r2SCAN meta-GGA predicts that ZrPd9Cu2 (P4/mmm) has a mean Bader charge (Zr) of 1.84 e, a mean Bader charge (Pd) of -0.27 e and a mean Bader charge (Cu) of 0.30 e.